DFT results

crystal  space group  system  method  result
niobium disilicide  P3_112, no. 151  Ge on the Si site (Ge_Si), 1/18 substitution  DFT (PBEsol)  cell length a 4.777 Å; unit-cell edge length c 6.583 Å; avg. dopant–NN distance (14 neighbors) 2.861 Å; volume change per atom 0.566 %
dihafnium sulfide  P6_3/mmc, no. 194  -  DFT (PBE)  density of electronic states g(E) within roughly 0.2 eV on either side of the Fermi level 0.435 states/eV per atom